Within r2SCAN on r2SCAN+rVV10 geometries, a surface Hf atom (bonded to 6 O, and to Cl of the adsorbate; 1.3 Å below the adsorbate-free surface's top heavy atom; one of 2 alike) beside intact adsorbed MoOCl4 on clean (-111) face of HfO<sub>2</sub> in the monoclinic phase (coverage 0.76 per nm²) is found to have a ground-state Bader charge of Hf of 2.63 e, a net Bader charge of the core-ionized hafnium atom, core-hole charge included of 2.75 e and a range of initial-state Hf 4f7/2 core-level shifts among like atoms (max − min) of 0.06 eV.